First-principles data

Crystal  Symmetry  Case  Theory  Result
MgN2  R-3m  spin-orbit: if heavy  r2SCAN  logarithmic mean energy of the phonons that couple 26.8 meV; London penetration depth without defects in r2SCAN, with any correction for spin-orbit coupling 50 nm; coherence length without defects in r2SCAN, with any correction for spin-orbit coupling 158 nm; spread of the superconducting gap over the Fermi surface in r2SCAN, with any correction for spin-orbit coupling 61 %; product of λ and the phonons' mean square energy in r2SCAN, with any correction for spin-orbit coupling 932 meV²
HfSnO4  Cmmm  temperature: 300, grain: 20, mass of: Sn, mass: 178.5  Boltzmann equation in the hybrid HSE06, with Sn's mass set to 178.5  mean lattice thermal conductivity in grains of 20 nm at 300 K by the Boltzmann equation in HSE06, with one element's mass changed 10.12 W/(m K)
NaGaTe2  Pna2_1  -  r2SCAN  static dielectric constant 9.0
Sc3Zr3TaN8  C2/m  -  r2SCAN  shear modulus 161 GPa; Young's modulus 388 GPa